First-principles data

| Compound | Symmetry | Case | Method | Remark | Result |
|---|---|---|---|---|---|
| orthorhombic ZnCaPbS3 | Cmcm, orthorhombic | - | B3PW91 | - | calculated bandgap 3.21 eV |
| orthorhombic rubidium permanganate (RbMnO4) | Pnma, orthorhombic | (001) facet, 11.4 Å slab | hybrid DFT (HSE06) | - | surface energy γ 0.10 J/m^2 |
| L12 Cu3Pd | - | Cr_Pd, substituted fraction x = 1/8 | DFT (r2SCAN) | - | N(E) within ~0.4 eV of E_F 0.361 states/eV per atom; spin polarization near E_F 5.56 %; total spin magnetic moment of the cell 4.629 μ_B; largest single-site spin moment (m_max) 3.632 μ_B |
| tetragonal Pt4Ta | I4/m, tetragonal | (101) facet, 13.3 Å slab | r2SCAN+SOC | - | N(E) within ~0.2 eV of E_F 0.754 states/eV per atom |
| ZrPt6Zn5 | C2/m | neutral Zn vacancy (site 3 of 3), 36-atom cell | DFT (r2SCAN) | doubtful | N(E) within ~0.4 eV of E_F 0.253 states/eV per atom |
| tetragonal ordered PbSe0.4Te0.6 | I4/mmm, tetragonal | (100) facet, 6.7 Å slab | mBEEF | doubtful: it includes the strain energy of another functional's geometry | surface energy γ 0.42 J/m^2 |
| orthorhombic InAg2 | Cmcm, orthorhombic | (001) facet, 7.2 Å slab | hybrid DFT (HSE06) | doubtful | N(E) within ~0.2 eV of E_F 0.431 states/eV per atom |
| La2Pd6In | P-3m1 | (10-11) surface, 7.7 Å film | DFT (r2SCAN) | - | surface energy γ 1.09 J/m^2 |
| Ca2CdPSb | Cmc21 | - | hybrid DFT (HSE06) | - | absorption edge at α = 10 μm⁻¹ 2.223 eV; R at 589 nm 33.65 %; refractive index n (λ = 589 nm) 3.719; optical constant k at λ = 589 nm 0.387; refractive index n (λ = 193 nm) 1.192; optical constant k at λ = 193 nm 1.889 |
| cubic Sn4Ir4Ti4LiNa3 | P-43m, cubic | - | DFT (PBEsol) | - | electron band mass 0.72 m0 |
| cubic Ag3Pt | Pm-3m, cubic | Cu_Ag, substituted fraction x = 1/24 | hybrid DFT (HSE06) | - | N(E) within ~0.4 eV of E_F 0.232 states/eV per atom |
| monoclinic ZnBeS2 | Cm, monoclinic | (11-20) facet, 5.4 Å slab | DFT-LDA | doubtful: it includes the strain energy of another functional's geometry | surface energy γ 0.71 J/m^2 |
| rhombohedral Ni2MoSi3 | R3m, rhombohedral | (11-20) facet, 7.5 Å slab | hybrid DFT (HSE06) | - | electron work function 4.66 eV |
| trigonal AlGaPAs | P3m1, trigonal | Te_P, substituted fraction x = 1/9 | DFT (r2SCAN) | doubtful | substitution energy 1.53 eV |
| La3Cu2Sn2 | Immm | (100) surface, 4.4 Å film | DFT (r2SCAN) | - | calculated bandgap 0.00 eV |
| triclinic TiHfTe3Se | P1, triclinic | - | DFT-LDA | - | N(E) within ~0.4 eV of E_F 0.422 states/eV per atom |
| Pt4ZnAl3 | I4/mmm | (100) surface, 10.0 Å film | r2SCAN+SOC | doubtful: it includes the strain energy of another functional's geometry | surface energy γ 1.55 J/m^2 |
| monoclinic Pt7Rh2La3 | C2/m, monoclinic | neutral V_Pt (6-fold site), vs. pure elements, 36 atoms/cell | MACE-MPA-0 (machine-learned potential) | - | formation energy 1.97 eV |
| hexagonal NbSc2B6 | P6/mmm, hexagonal | C_B, C doping level: 5.56% | DFT (PBEsol) | - | N(E) within ~0.4 eV of E_F 0.148 states/eV per atom |
| V2CuF12 | - | O_F (site 6 of 6) in a sheet, O doping level: 8.33% | HISS | - | calculated maximum bandgap in the neighbourhood of the Fermi energy 2.861 eV; calculated occupied-unoccupied gap 2.861 eV; total spin magnetic moment of the cell 2 μ_B; largest single-site spin moment (m_max) 1.285 μ_B |
| orthorhombic Al3NiRh2Zr2Hf | Amm2, orthorhombic | - | hybrid DFT (HSE06) | doubtful: it includes the strain energy of another functional's geometry | formation energy per atom -0.93 eV per atom |
| hexagonal GaRuU | P-62m, hexagonal | (10-10) facet, 11.6 Å slab | DFT (r2SCAN) | - | N(E) within ~0.2 eV of E_F 1.062 states/eV per atom; spin polarization near E_F 26.11 %; largest single-site spin moment (m_max) 2.089 μ_B |
| orthorhombic SnWS4 | Pmmn, orthorhombic | two-dimensional structure, thickness of 2 layers | r2SCAN+rVV10 | - | electron work function 6.07 eV |
| cubic ScMg7 | Fm-3m, cubic | Hf_Sc, substituted fraction x = 1/8 | DFT (PBEsol) | - | substitution energy 0.73 eV |